First-principles data

compound & system & theory & Δz of AlO at 63.91 fs [Å] & Δz of AlO at 77.68 fs [Å] & Δz of AlO at 93.59 fs [Å] & Δz of AlO at 112.84 fs [Å] & Δz of AlO at 133.06 fs [Å] & Δz of AlO at 152.97 fs [Å] \\
\hline
pristine Al(111) after an uptake of 3.6 O atoms nm⁻² & recoil ejection of AlO from the surface, AlO incl. shared ligands, outward surface-normal recoil of 12.33 eV (one trajectory), 6 Al-Al, 1 Al-O, 2 O-Al surface bonds, Al 0.61 Å below the top atom, 0.83 nm² cell, 0 K & r2SCAN molecular dynamics & 3.53 & 4.02 & 4.51 & 5.03 & 5.54 & 6.01 \\